Simulation summary

* CaAgGa4 in Cmcm: r²SCAN free-carrier plasma energy without interband screening 4.67 eV, minimum Drude plasma frequency over polarization directions 3.95 eV, lowest plasmon energy 12.91 eV, localized surface plasmon resonance quality factor −ε1/ε2 at 633 nm 0.64, αs (opaque sample) 26 %, visible transmittance T_vis at a film thickness of 10 nm 15 %